Mg7CuO8 in P4/mmm | HSE | mean density of states in a window of roughly ±0.4 eV centred on E_F 0.083 states/eV per atom
tetragonal NbMo2 (001) surface in I4/mmm, slab thickness = 4.8 Å | optPBE-vdW | work function φ 4.02 eV
GaAlBN3 in P21, Zn substituting for B, 1 in 6 | r²SCAN | total spin magnetic moment of the cell 0.929 μB | maximum local spin moment 0.152 μB
orthorhombic MgCuSnS4 in Imma, Sb_Mg, 1 out of 4 | MACE-MPA-0 (machine-learned potential) | substitution energy 0.93 eV
monoclinic W7Mo5 (100) surface in C2/m, slab thickness = 13.3 Å | r²SCAN | work function φ 4.69 eV
hexagonal ScNi2Sb (10-10) surface in P63/mmc, slab thickness = 3.6 Å | LDA | work function φ 3.58 eV
rhombohedral AgBC4PN3 in R3m | HSE | isotropic shear modulus μ (Hill approximation) 4.60 GPa | Hill-averaged Young's modulus 13.15 GPa | VRH Poisson's ratio 0.428 | speed of sound (longitudinal, polycrystalline) 4.388 km/s | polycrystalline shear wave velocity 1.553 km/s | Debye temperature Θ_D from the average sound velocity 190.9 K
TiNbGe in I4/mmm | PET-OMAD-S (machine-learned potential) | elastic stiffness constant C11 154.6 GPa | elastic stiffness constant C12 155.2 GPa | elastic stiffness constant C13 88.23 GPa | elastic stiffness constant C33 285.9 GPa | elastic stiffness constant C44 46.16 GPa
monoclinic Cu2ZnSnO4 in C2/m, Cd_Zn, 1 out of 4 | r²SCAN | substitution energy 0.77 eV
orthorhombic AuSn4Sb3 in Pmn21, Li_Sn (site 1 of 3), 1 out of 16 | MACE-MPA-0 (machine-learned potential) | substitution energy -0.82 eV
orthorhombic SrCaZnPAs in Cmc21 | r²SCAN | computed largest energy gap near the Fermi level 1.121 eV | computed electronic gap between occupied and empty levels 1.121 eV
tetragonal Hf2MnRh (110) surface in P4/mmm, slab thickness = 6.7 Å | GGA-PBEsol | work function φ 4.26 eV